DFT results

orthorhombic LuScNi2Ga4 (Amm2, No. 38) | hybrid DFT (HSE06) | atomic volume 16.0 A^3/atom
rhombohedral V3AgS6 (R-3, No. 148) | PET-OMat-S (machine-learned potential) | atomic volume 18.5 A^3/atom